Simulation summary

Compound	Space group	Case	Theory	Result	experiment
La2O2Te (lanthanum oxytelluride)	I4/mmm, No. 139	-	HSE	theoretical band gap 2.77 eV	-
Cs3Sb2I9 (cesium antimony iodide)	R3m, No. 160	-	HSE	theoretical least direct gap 2.49 eV	-
tetragonal potassium azide	-	-	r2SCAN+rVV10	energy of formation -0.25 eV per atom	formation enthalpy -0.33 kcal/mol
BaAlBS4	I222, No. 23	-	r²SCAN	net moment 0.00 μB per atom	-
YGe2	Cmmm, No. 65	-	r2SCAN, from the optical spectrum	plasma energy of the free electrons 3.68 eV	-
FeNi2P2	C2/m, No. 12	NM calculation	r²SCAN	density 6.96 g/cm³; cohesive energy 4.22 eV/atom; states at Fermi level 0.683 per eV per atom	-
AgPbF3	R3c, No. 161	-	r2SCAN+rVV10	energy of formation -1.99 eV per atom	-
NaI2O4F3	C2/m, No. 12	-	r²SCAN	volume 15.0 Å³ per atom	-